r2SCAN+rVV10 gives a neutral cadmium vacancy (V_Cd) in ordered Mg0.25Cd0.75S [P-43m, No. 215] a total magnetic moment change ΔM upon vacancy formation of 0.00 μB. r2SCAN gives a neutral calcium vacancy (V_Ca) in Ca3PtBi2 [Pnma, No. 62] a total magnetic moment change ΔM upon vacancy formation of 0.00 μB. r2SCAN gives a neutral oxygen vacancy (V_O) in PbCuAsO4 [P-1, No. 2] a total magnetic moment change ΔM upon vacancy formation of 0.00 μB. r2SCAN+rVV10 predicts that a neutral Tl vacancy in Tl3NdS3 [P21/m] (remark: 4f moments left out) has a total magnetic moment change ΔM upon vacancy formation of 0.00 μB. r2SCAN predicts that a neutral zinc vacancy (V_Zn) in K2Ag2Zn15 [R-3m, No. 166] has a total magnetic moment change ΔM upon vacancy formation of 0.00 μB. r2SCAN predicts that a neutral platinum vacancy (V_Pt) in Ba3PtZn2 [Pnma, No. 62] has a total magnetic moment change ΔM upon vacancy formation of 0.11 μB. r2SCAN predicts that a neutral oxygen vacancy (V_O) in BaGdCuO2(BO3) [P4bm, No. 100] has a total magnetic moment change ΔM upon vacancy formation of 0.00 μB. r2SCAN predicts that a neutral oxygen vacancy (V_O) in La2Hf2O7 pyrochlore has a total magnetic moment change ΔM upon vacancy formation of 0.00 μB.